1. Sr₄CaSi₂Sb (I4/mcm, #140), neutral Ca-site vacancy (VCa), Ca-rich: r2SCAN meta-GGA ΔE_f 1.00 eV